Simulation summary

SrCaIr2Si2 (space group No. 99)
functional: DFT-r2SCAN
PDOS(E_F) of strontium 4d orbitals per eV per atom of Sr: 0.71
PDOS(E_F) of calcium 3d orbitals per eV per atom of Ca: 0.51
PDOS(E_F) of iridium 5d orbitals per eV per atom of Ir: 0.27
PDOS(E_F) of silicon 3p orbitals per eV per atom of Si: 0.28

Mn3Sn (space group No. 223)
functional: DFT-r2SCAN
PDOS(E_F) of manganese 3d orbitals per eV per atom of Mn: 0.62
PDOS(E_F) of tin 5s orbitals per eV per atom of Sn: 0.019
PDOS(E_F) of tin 5p orbitals per eV per atom of Sn: 0.21

Pd2Pt8In (space group No. 12)
functional: DFT-r2SCAN
PDOS(E_F) of palladium 4d orbitals per eV per atom of Pd: 1.24
PDOS(E_F) of platinum 5d orbitals per eV per atom of Pt: 1.28
PDOS(E_F) of indium 5s orbitals per eV per atom of In: 0.055
PDOS(E_F) of indium 5p orbitals per eV per atom of In: 0.12

Hf2Ni2Ga (space group P4/mbm)
functional: DFT-r2SCAN
PDOS(E_F) of hafnium 5d orbitals per eV per atom of Hf: 0.68
PDOS(E_F) of nickel 3d orbitals per eV per atom of Ni: 0.34
PDOS(E_F) of gallium 4s orbitals per eV per atom of Ga: 0.017
PDOS(E_F) of gallium 4p orbitals per eV per atom of Ga: 0.30

LaInGaSn (space group Pmmm)
functional: DFT-r2SCAN
PDOS(E_F) of tin 5s orbitals per eV per atom of Sn: 0.058
PDOS(E_F) of tin 5p orbitals per eV per atom of Sn: 0.35

YPt3B (space group No. 11)
functional: DFT-r2SCAN
PDOS(E_F) of yttrium 4d orbitals per eV per atom of Y: 0.29
PDOS(E_F) of platinum 5d orbitals per eV per atom of Pt: 0.13
PDOS(E_F) of boron 2p orbitals per eV per atom of B: 0.19

La4RuIn (space group No. 216)
functional: DFT-r2SCAN
PDOS(E_F) of lanthanum 5d orbitals per eV per atom of La: 0.70
PDOS(E_F) of lanthanum 4f orbitals per eV per atom of La: 0.075
PDOS(E_F) of ruthenium 4d orbitals per eV per atom of Ru: 0.27
PDOS(E_F) of indium 5s orbitals per eV per atom of In: 0.032
PDOS(E_F) of indium 5p orbitals per eV per atom of In: 0.36

La2MgZn3 (space group No. 164)
functional: DFT-r2SCAN
PDOS(E_F) of lanthanum 5d orbitals per eV per atom of La: 1.17
PDOS(E_F) of lanthanum 4f orbitals per eV per atom of La: 0.13
PDOS(E_F) of zinc 3d orbitals per eV per atom of Zn: 0.012

Sc2Co12B7 (space group P-6)
functional: DFT-r2SCAN
PDOS(E_F) of scandium 3d orbitals per eV per atom of Sc: 0.38
PDOS(E_F) of cobalt 3d orbitals per eV per atom of Co: 0.99
PDOS(E_F) of boron 2p orbitals per eV per atom of B: 0.17

Sc2Rh5CuSi2 (space group No. 127)
functional: DFT-r2SCAN
PDOS(E_F) of scandium 3d orbitals per eV per atom of Sc: 0.35
PDOS(E_F) of rhodium 4d orbitals per eV per atom of Rh: 0.33
PDOS(E_F) of copper 3d orbitals per eV per atom of Cu: 0.12
PDOS(E_F) of silicon 3p orbitals per eV per atom of Si: 0.19

V8C7 (space group No. 212)
functional: DFT-r2SCAN
PDOS(E_F) of vanadium 3d orbitals per eV per atom of V: 0.88
PDOS(E_F) of carbon 2p orbitals per eV per atom of C: 0.074

ThCoBN (space group No. 129)
functional: DFT-r2SCAN
PDOS(E_F) of thorium 6d orbitals per eV per atom of Th: 0.46
PDOS(E_F) of thorium 5f orbitals per eV per atom of Th: 0.23
PDOS(E_F) of cobalt 3d orbitals per eV per atom of Co: 0.41
PDOS(E_F) of boron 2p orbitals per eV per atom of B: 0.12
PDOS(E_F) of nitrogen 2p orbitals per eV per atom of N: 0.080

Y2CrFe (space group No. 160)
functional: DFT-r2SCAN
PDOS(E_F) of yttrium 4d orbitals per eV per atom of Y: 0.91
PDOS(E_F) of chromium 3d orbitals per eV per atom of Cr: 0.59
PDOS(E_F) of iron 3d orbitals per eV per atom of Fe: 0.63

Bi2SbTe3 (space group No. 164)
functional: r2SCAN+rVV10
PDOS(E_F) of bismuth 6s orbitals per eV per atom of Bi: 0.002
PDOS(E_F) of bismuth 6p orbitals per eV per atom of Bi: 0.017
PDOS(E_F) of antimony 5s orbitals per eV per atom of Sb: 0.001
PDOS(E_F) of antimony 5p orbitals per eV per atom of Sb: 0.039
PDOS(E_F) of tellurium 5s orbitals per eV per atom of Te: 0.004
PDOS(E_F) of tellurium 5p orbitals per eV per atom of Te: 0.007

CaRhGe (space group No. 14)
functional: DFT-r2SCAN
PDOS(E_F) of calcium 3d orbitals per eV per atom of Ca: 0.18
PDOS(E_F) of rhodium 4d orbitals per eV per atom of Rh: 0.36
PDOS(E_F) of germanium 4s orbitals per eV per atom of Ge: 0.022
PDOS(E_F) of germanium 4p orbitals per eV per atom of Ge: 0.28

Sr2PdZnN (space group P21/m)
functional: DFT-r2SCAN
PDOS(E_F) of strontium 4d orbitals per eV per atom of Sr: 0.38
PDOS(E_F) of palladium 4d orbitals per eV per atom of Pd: 0.093
PDOS(E_F) of zinc 3d orbitals per eV per atom of Zn: 0.023
PDOS(E_F) of nitrogen 2p orbitals per eV per atom of N: 0.34

Ba3MgRh2O9 (space group No. 194)
functional: DFT-r2SCAN
PDOS(E_F) of barium 5d orbitals per eV per atom of Ba: 0.040
PDOS(E_F) of rhodium 4d orbitals per eV per atom of Rh: 0.84
PDOS(E_F) of oxygen 2p orbitals per eV per atom of O: 0.22

Zr2TiNi4As4 (space group No. 6)
functional: DFT-r2SCAN
PDOS(E_F) of zirconium 4d orbitals per eV per atom of Zr: 0.31
PDOS(E_F) of titanium 3d orbitals per eV per atom of Ti: 0.66
PDOS(E_F) of nickel 3d orbitals per eV per atom of Ni: 0.23
PDOS(E_F) of arsenic 4s orbitals per eV per atom of As: 0.007
PDOS(E_F) of arsenic 4p orbitals per eV per atom of As: 0.078

La4SnSbO (space group No. 63)
functional: r2SCAN+rVV10
PDOS(E_F) of oxygen 2p orbitals per eV per atom of O: 0.064

YMg4Ga2 (space group No. 65)
functional: DFT-r2SCAN
PDOS(E_F) of yttrium 4d orbitals per eV per atom of Y: 0.81
PDOS(E_F) of gallium 4s orbitals per eV per atom of Ga: 0.051
PDOS(E_F) of gallium 4p orbitals per eV per atom of Ga: 0.39

Hf2ZrPd4As4 (space group Pm)
functional: DFT-r2SCAN
PDOS(E_F) of hafnium 5d orbitals per eV per atom of Hf: 0.18
PDOS(E_F) of zirconium 4d orbitals per eV per atom of Zr: 0.12
PDOS(E_F) of palladium 4d orbitals per eV per atom of Pd: 0.055
PDOS(E_F) of arsenic 4s orbitals per eV per atom of As: 0.004
PDOS(E_F) of arsenic 4p orbitals per eV per atom of As: 0.053

Sc2Rh3Pt3 (space group No. 47)
functional: DFT-r2SCAN
PDOS(E_F) of scandium 3d orbitals per eV per atom of Sc: 0.40
PDOS(E_F) of rhodium 4d orbitals per eV per atom of Rh: 0.84
PDOS(E_F) of platinum 5d orbitals per eV per atom of Pt: 0.44

CaMg2Ag (space group No. 129)
functional: DFT-r2SCAN
PDOS(E_F) of calcium 3d orbitals per eV per atom of Ca: 0.60
PDOS(E_F) of silver 4d orbitals per eV per atom of Ag: 0.029

Ba2Au3Al (space group No. 25)
functional: DFT-r2SCAN
PDOS(E_F) of barium 5d orbitals per eV per atom of Ba: 0.62
PDOS(E_F) of gold 5d orbitals per eV per atom of Au: 0.065
PDOS(E_F) of aluminum 3p orbitals per eV per atom of Al: 1.09

Sr2Rh3ZnGa4 (space group No. 115)
functional: DFT-r2SCAN
PDOS(E_F) of strontium 4d orbitals per eV per atom of Sr: 0.38
PDOS(E_F) of rhodium 4d orbitals per eV per atom of Rh: 0.60
PDOS(E_F) of zinc 3d orbitals per eV per atom of Zn: 0.016
PDOS(E_F) of gallium 4s orbitals per eV per atom of Ga: 0.071
PDOS(E_F) of gallium 4p orbitals per eV per atom of Ga: 0.44

SrHf4S8 (space group No. 12)
functional: r2SCAN+rVV10
PDOS(E_F) of strontium 4d orbitals per eV per atom of Sr: 0.13
PDOS(E_F) of hafnium 5d orbitals per eV per atom of Hf: 0.78
PDOS(E_F) of sulfur 3p orbitals per eV per atom of S: 0.093

Zr4Re2N (space group No. 227)
functional: DFT-r2SCAN
PDOS(E_F) of zirconium 4d orbitals per eV per atom of Zr: 0.54
PDOS(E_F) of rhenium 5d orbitals per eV per atom of Re: 0.57
PDOS(E_F) of nitrogen 2p orbitals per eV per atom of N: 0.070

SrCo2AsP (space group No. 107)
functional: DFT-r2SCAN
PDOS(E_F) of strontium 4d orbitals per eV per atom of Sr: 0.32
PDOS(E_F) of cobalt 3d orbitals per eV per atom of Co: 0.66
PDOS(E_F) of arsenic 4s orbitals per eV per atom of As: 0.024
PDOS(E_F) of arsenic 4p orbitals per eV per atom of As: 0.32
PDOS(E_F) of phosphorus 3p orbitals per eV per atom of P: 0.31

Cu3RuO6 (space group R-3)
functional: r2SCAN+U
PDOS(E_F) of copper 3d orbitals per eV per atom of Cu: 0.087
PDOS(E_F) of ruthenium 4d orbitals per eV per atom of Ru: 0.68
PDOS(E_F) of oxygen 2p orbitals per eV per atom of O: 0.24

Na2CePaS4 (space group No. 10)
functional: DFT-r2SCAN
PDOS(E_F) of cerium 5d orbitals per eV per atom of Ce: 0.39
PDOS(E_F) of cerium 4f orbitals per eV per atom of Ce: 0.23
PDOS(E_F) of protactinium 6d orbitals per eV per atom of Pa: 0.64
PDOS(E_F) of protactinium 5f orbitals per eV per atom of Pa: 1.00
PDOS(E_F) of sulfur 3p orbitals per eV per atom of S: 0.044

YAgZn3 (space group Cmcm)
functional: DFT-r2SCAN
PDOS(E_F) of yttrium 4d orbitals per eV per atom of Y: 1.32
PDOS(E_F) of silver 4d orbitals per eV per atom of Ag: 0.049
PDOS(E_F) of zinc 3d orbitals per eV per atom of Zn: 0.009

CuNiTe (space group No. 216)
functional: DFT-r2SCAN
PDOS(E_F) of copper 3d orbitals per eV per atom of Cu: 0.21
PDOS(E_F) of nickel 3d orbitals per eV per atom of Ni: 0.63
PDOS(E_F) of tellurium 5s orbitals per eV per atom of Te: 0.037
PDOS(E_F) of tellurium 5p orbitals per eV per atom of Te: 0.48